First-principles data

triclinic KCuI2Br6 (P-1)
functional: r²SCAN+rVV10 shifted to the HSE06 gap
direct absorption at 589 nm: 11 per μm

trigonal Rb3LiCu2F9 (P-3m1)
functional: r²SCAN shifted to the HSE06 gap
direct absorption at 589 nm: 14 per μm
efficiency of an ideal solar cell 0.5 μm thick by direct absorption: 18.0 %